DFT results

## In2TeS2 (Cmc2_1)
r²SCAN+rVV10 results
minimum eigenvalue of the hole effective-mass tensor: 1.89 m0
hole effective mass in the heaviest direction: 34.98 m0
magnitude of the exchange splitting of the valence band edge: 0.00 eV
energy separation to the next band at the valence band maximum: 0.14 eV

## terbium orthoferrite (Pnma)
r²SCAN+U+rVV10 results
minimum eigenvalue of the hole effective-mass tensor: 2.16 m0
hole effective mass in the heaviest direction: 2.85 m0
magnitude of the exchange splitting of the valence band edge: 0.00 eV
energy separation to the next band at the valence band maximum: 0.06 eV

## pyrite-type MgSe2 (Pa-3)
r²SCAN+rVV10 results
minimum eigenvalue of the hole effective-mass tensor: 0.84 m0
hole effective mass in the heaviest direction: 0.84 m0
magnitude of the exchange splitting of the valence band edge: 0.00 eV
energy separation to the next band at the valence band maximum: 0.40 eV

## ScInS3 (Cmc21)
r²SCAN+rVV10 results
minimum eigenvalue of the hole effective-mass tensor: 0.35 m0
hole effective mass in the heaviest direction: 1.54 m0
magnitude of the exchange splitting of the valence band edge: 0.00 eV
energy separation to the next band at the valence band maximum: 0.34 eV

## CaBi2S4 (R-3m)
a calculation of effective masses (r²SCAN on HSE06+D3's structure, without spin-orbit coupling) results
minimum eigenvalue of the hole effective-mass tensor: 0.48 m0
hole effective mass in the heaviest direction: 1.90 m0
hole density-of-states effective mass: 0.65 m0
energy separation to the next band at the valence band maximum: 1.38 eV
minimum VB1–VB2 splitting over states near the VBM: 1.01 eV
magnitude of the exchange splitting of the valence band edge: 0.00 eV

## MgCdZn2Se4 (I-42m)
r²SCAN+rVV10 results
minimum eigenvalue of the hole effective-mass tensor: 0.78 m0
hole effective mass in the heaviest direction: 0.87 m0
magnitude of the exchange splitting of the valence band edge: 0.00 eV
energy separation to the next band at the valence band maximum: 0.00 eV

## KY2AgS4 (Cmcm)
r²SCAN+rVV10 results
minimum eigenvalue of the hole effective-mass tensor: 0.38 m0
hole effective mass in the heaviest direction: 5.71 m0
magnitude of the exchange splitting of the valence band edge: 0.00 eV
energy separation to the next band at the valence band maximum: 0.24 eV

## Zn2BeO3 (Imm2)
r²SCAN results
minimum eigenvalue of the hole effective-mass tensor: 0.57 m0
hole effective mass in the heaviest direction: 16.51 m0
magnitude of the exchange splitting of the valence band edge: 0.00 eV
energy separation to the next band at the valence band maximum: 0.20 eV

## Al2TeS5 (P1)
r²SCAN+rVV10 results
minimum eigenvalue of the hole effective-mass tensor: 1.50 m0
hole effective mass in the heaviest direction: 10.2 m0
magnitude of the exchange splitting of the valence band edge: 0.00 eV
energy separation to the next band at the valence band maximum: 0.35 eV

## SrGaAlSe4 (P4/nbm)
r²SCAN+rVV10 results
minimum eigenvalue of the hole effective-mass tensor: 0.72 m0
hole effective mass in the heaviest direction: 1.18 m0
magnitude of the exchange splitting of the valence band edge: 0.00 eV
energy separation to the next band at the valence band maximum: 0.34 eV

## Nb2F5 (Im-3m)
r²SCAN+rVV10 results
minimum eigenvalue of the hole effective-mass tensor: 25.88 m0
hole effective mass in the heaviest direction: 25.88 m0
magnitude of the exchange splitting of the valence band edge: 1.06 eV
energy separation to the next band at the valence band maximum: 1.13 eV

## In2SeS (R3m)
r²SCAN results
minimum eigenvalue of the hole effective-mass tensor: 0.13 m0
hole effective mass in the heaviest direction: 1.86 m0
hole density-of-states effective mass: 0.80 m0
energy separation to the next band at the valence band maximum: 0.97 eV
minimum VB1–VB2 splitting over states near the VBM: 0.87 eV
magnitude of the exchange splitting of the valence band edge: 0.00 eV

## CaGeSe2 (R-3m)
r²SCAN+rVV10 results
minimum eigenvalue of the hole effective-mass tensor: 0.50 m0
hole effective mass in the heaviest direction: 0.52 m0
magnitude of the exchange splitting of the valence band edge: 0.00 eV
energy separation to the next band at the valence band maximum: 1.13 eV

## MgCd2Se2S (Cmc2_1)
r²SCAN+rVV10 results
minimum eigenvalue of the hole effective-mass tensor: 1.08 m0
hole effective mass in the heaviest direction: 1.82 m0
magnitude of the exchange splitting of the valence band edge: 0.00 eV
energy separation to the next band at the valence band maximum: 0.02 eV

## CdZnSe2 (P-4m2)
r²SCAN+rVV10 results
minimum eigenvalue of the hole effective-mass tensor: 0.58 m0
hole effective mass in the heaviest direction: 0.73 m0
magnitude of the exchange splitting of the valence band edge: 0.00 eV
energy separation to the next band at the valence band maximum: 0.00 eV

## chalcopyrite silver aluminum sulfide
r²SCAN+rVV10 results
minimum eigenvalue of the hole effective-mass tensor: 1.83 m0
hole effective mass in the heaviest direction: 3.15 m0
magnitude of the exchange splitting of the valence band edge: 0.00 eV
energy separation to the next band at the valence band maximum: 0.41 eV

## BiSc3S6 (P2_1/m)
r²SCAN+rVV10 results
minimum eigenvalue of the hole effective-mass tensor: 0.58 m0
hole effective mass in the heaviest direction: 1.91 m0
magnitude of the exchange splitting of the valence band edge: 0.00 eV
energy separation to the next band at the valence band maximum: 0.19 eV

## La2MgNiO6 (R-3)
r²SCAN+U+rVV10 results
minimum eigenvalue of the hole effective-mass tensor: 1.81 m0
hole effective mass in the heaviest direction: 3.70 m0
magnitude of the exchange splitting of the valence band edge: 0.00 eV
energy separation to the next band at the valence band maximum: 0.16 eV